DFT results

r2SCAN run on rhombohedral Rb₂HgZr₃O₈ (No. 160) finished: field gradient Vzz (Hg) = 65.5 ×10²¹ V/m², field gradient's asymmetry (Hg) = 0.00, quadrupole coupling size (Hg) = 613 MHz, highest NQR line (Hg) = 306 MHz
r2SCAN run on monoclinic La₆RhIr₂ (No. 15) finished: field gradient Vzz (Ir) = -5.83 ×10²¹ V/m², field gradient's asymmetry (Ir) = 0.29, quadrupole coupling size (Ir) = 115 MHz, highest NQR line (Ir) = 58.3 MHz
r2SCAN run on trigonal Sr₃Cu₂IrO₉ (No. 164) finished: field gradient Vzz (Ir) = -0.38 ×10²¹ V/m², field gradient's asymmetry (Ir) = 0.00
r²SCAN+rVV10 run on orthorhombic K₅AuO₂ (No. 63) finished: field gradient Vzz (Au) = 2.90 ×10²¹ V/m², field gradient's asymmetry (Au) = 0.53, quadrupole coupling size (Au) = 38.3 MHz, highest NQR line (Au) = 20.0 MHz